- HfZrO4 (space group Pc), La on Hf's site, net spin 3 μB at charge +2 and 2 μB at charge +1: HSE (remark: the same atoms are lower as another defect; the spin is unsure; such values missed their lab check) effective phonon energy (charge +2, along the +2/+1 configuration coordinate) 28 meV, relaxation energy (charge +1, from the geometry of charge +2) 1.26 eV, Huang Rhys factor (charge +1, from the geometry of charge +2) 35, effective phonon energy (charge +1, along the +2/+1 configuration coordinate) 30 meV, emission width at 0 K (electron capture at charge +2) 0.55 eV
- hexagonal La2O3 (space group P-3m1), C on La's site, net spin 1 μB at charge +2 and 0 μB at charge +1: DD-r2SCAN (remark: the same atoms are lower as another defect; such values missed their lab check) effective phonon energy (charge +2, along the +2/+1 configuration coordinate) 22 meV, relaxation energy (charge +1, from the geometry of charge +2) 1.48 eV, Huang Rhys factor (charge +1, from the geometry of charge +2) 53, effective phonon energy (charge +1, along the +2/+1 configuration coordinate) 24 meV, emission width at 0 K (electron capture at charge +2) 0.54 eV
- α-quartz SiO2 (space group P3221, no. 154), complex formed by S on the O site and Sn on the Si site (S_O–Sn_Si), spin state with total moment 1 μB for defect charge +3 and 0 μB for defect charge +2, metastable form of the defect at charge +3: r²SCAN (remark: it has rearranged away from the named sites; one charge is never the lowest (negative U); an unsure charge correction; one charge would lose its carrier to a band; such values missed their lab check) effective phonon energy (charge +3, along the +3/+2 configuration coordinate) 21 meV, relaxation energy (charge +2, from the geometry of charge +3) 1.14 eV, Huang Rhys factor (charge +2, from the geometry of charge +3) 40, effective phonon energy (charge +2, along the +3/+2 configuration coordinate) 22 meV, emission width at 0 K (electron capture at charge +3) 0.58 eV
- anatase (TiO2), Ni on the Ti site (Ni_Ti), net magnetization 1 μB (q = -1), 2 μB (q = -2): DD-r2SCAN (remark: such values missed their lab check) effective phonon energy (charge -1, along the -1/-2 configuration coordinate) 54 meV, relaxation energy (charge -2, from the geometry of charge -1) 1.21 eV, Huang Rhys factor (charge -2, from the geometry of charge -1) 25, effective phonon energy (charge -2, along the -1/-2 configuration coordinate) 43 meV, emission width at 0 K (electron capture at charge -1) 0.62 eV
- beta-Ga2O3 (space group C2/m, no. 12), complex formed by Zr on the Ga site and a vacancy on the Ga sublattice (Zr_Ga–V_Ga), at Ga sites with 4 O neighbors (average 1.84 Å) and 4 O neighbors (average 1.84 Å), spin moment 1 μB in the +1 charge state and 2 μB in the 0 charge state, with the +1 charge state in a metastable structure: HSE (remark: it has rearranged away from the named sites; one charge is never the lowest (negative U); may be a broken-symmetry spin state; its two charges lie on unlike sites; such values missed their lab check) effective phonon energy (charge +1, along the +1/0 configuration coordinate) 35 meV, relaxation energy (charge 0, from the geometry of charge +1) 1.46 eV, Huang Rhys factor (charge 0, from the geometry of charge +1) 34, effective phonon energy (charge 0, along the +1/0 configuration coordinate) 38 meV, emission width at 0 K (electron capture at charge +1) 0.68 eV
- hexagonal GaN, complex formed by Sc on the Ga site and F at an interstitial site (Sc_Ga–F_i), net magnetization 1 μB (q = 0), 0 μB (q = -1): HSE (remark: one charge is never the lowest (negative U); such values missed their lab check) effective phonon energy (charge 0, along the 0/-1 configuration coordinate) 21 meV, relaxation energy (charge -1, from the geometry of charge 0) 2.03 eV, Huang Rhys factor (charge -1, from the geometry of charge 0) 48, effective phonon energy (charge -1, along the 0/-1 configuration coordinate) 41 meV, emission width at 0 K (electron capture at charge 0) 0.42 eV
- monoclinic ZrO2, Cd on the Zr site (Cd_Zr), net magnetization 2 μB (q = +2), 1 μB (q = +1): HSE (remark: the same atoms are lower as another defect; such values missed their lab check) effective phonon energy (charge +2, along the +2/+1 configuration coordinate) 30 meV, relaxation energy (charge +1, from the geometry of charge +2) 1.17 eV, Huang Rhys factor (charge +1, from the geometry of charge +2) 29, effective phonon energy (charge +1, along the +2/+1 configuration coordinate) 35 meV
- monoclinic HfO2 (space group P21/c, no. 14), complex formed by Ti on the Hf site and Li at an interstitial site (Ti_Hf–Li_i), net magnetization 1 μB (q = +2), 0 μB (q = +1): DD-r2SCAN (remark: the same atoms are lower as another defect; such values missed their lab check) effective phonon energy (charge +2, along the +2/+1 configuration coordinate) 30 meV, relaxation energy (charge +1, from the geometry of charge +2) 1.35 eV, Huang Rhys factor (charge +1, from the geometry of charge +2) 38, effective phonon energy (charge +1, along the +2/+1 configuration coordinate) 31 meV, emission width at 0 K (electron capture at charge +2) 0.55 eV
- tetragonal SrTiO3 (space group I4/mcm, no. 140), vacancy on the Ti sublattice (V_Ti), spin state with total moment 0 μB for defect charge -2 and 1 μB for defect charge -3, metastable form of the defect at charge -2: HSE (remark: one charge is never the lowest (negative U); one vibration describes it poorly; depends on the cell's size; may include a distortion of the host itself; such values missed their lab check) effective phonon energy (charge -2, along the -2/-3 configuration coordinate) 59 meV, effective phonon energy (charge -3, along the -2/-3 configuration coordinate) 26 meV